YZnSn (P6<sub>3</sub>/mmc, hexagonal) / HSE06 + SOC / intrinsic S<sub>aa</sub>(300 K): -7 μV/K